Formula & Symmetry & System & Theory & Remark & Result \\
\hline
orthorhombic Au13Cu3 & Amm2 & neutral Au vacancy defect (site 6 of 7), 32-atom cell, Cu-rich & r2SCAN+SOC & doubtful: it includes the strain energy of another functional's geometry & formation enthalpy 0.61 eV \\
tetragonal Mg2Rh2Zn & P4/mbm & - & HSE12s & doubtful & mean density of states in a window of roughly ±0.2 eV centred on EF 0.292 states/eV per atom \\
trigonal SbSe2 & P-3m1 & two-dimensional (2D) nanosheet, 1 layer & r2SCAN+D3(BJ) & - & WF 5.38 eV \\
trigonal F6HgKLi & P312 & (11-20) slab, 8.1 Å film & mBEEF & doubtful: the cells may differ in a second way, such as a distortion that only some of them made, so their differences needn't come from the stated change & CBM depth below vacuum 8.03 eV \\
In3PSb2 & P-3m1 & (11-20) surface, 8.0 Å film & DFT-r2SCAN & doubtful: it includes the strain energy of another functional's geometry & surface energy per unit area 0.47 J/m^2 \\
tetragonal CuTi3Zn2 & P4/mmm & (110) slab, 5.9 Å film & N12 & doubtful: it includes the strain energy of another functional's geometry & surface energy per unit area 1.89 J/m^2 \\
monoclinic AgPdV2 & C2/m & - & DFT-r2SCAN & - & unit-cell parameter a 5.322 angstrom; unit-cell edge length b 5.331 angstrom; lattice constant c 4.074 angstrom; density ρ 9.084 g/cc; avg. NN distance rNN 2.661 angstrom; mean Ag–neighbor distance (12 nearest neighbors) 2.737 angstrom \\
BeZnS2 & Pmn21 & - & DFT-HSE06 & - & calculated band-gap energy 3.89 eV \\
PtAl3 & Pnma & - & v2-sregTM & - & mean density of states in a window of roughly ±0.4 eV centred on EF 0.239 states/eV per atom \\
rhombohedral LaPSeSr & R3m & neutral La antisite on the Sr site, 28-atom cell & PBEsol+D3(BJ) & - & calculated largest spacing between adjacent energy levels near the Fermi level 0.820 eV; calculated occupied-unoccupied gap 0.000 eV \\
Co2Si-type Pd2Sn & - & Mo replacing Sn, 1 in 8 & DFT-HSE06 & - & mean density of states in a window of roughly ±0.4 eV centred on EF 0.386 states/eV per atom \\
rhombohedral As3Cd2KZn2 & R-3m & - & DFT-HSE06 & - & calculated largest spacing between adjacent energy levels near the Fermi level 0.525 eV; calculated occupied-unoccupied gap 0.525 eV \\
Zr3CrAl2C2 & P3m1 & - & DFT-r2SCAN & - & mean density of states in a window of roughly ±0.4 eV centred on EF 0.383 states/eV per atom; spin polarisation near the Fermi level 10.55 %; highest spin magnetic moment among all atomic sites 2.168 μB \\
rhombohedral Au4CuMg2Sn & R-3m & neutral Mg vacancy defect, 32-atom cell, from the pure elements & r2SCAN+SOC & - & formation enthalpy 0.81 eV \\
orthorhombic CuNi2Ta & Pmmn & - & DFT-r2SCAN & - & cell volume per atom 12.4 Å^3/atom \\
monoclinic LuO6ScY2 & P2_1/c & (010) slab, 10.9 Å film & DFT-r2SCAN & - & valence band maximum below the vacuum level 5.60 eV \\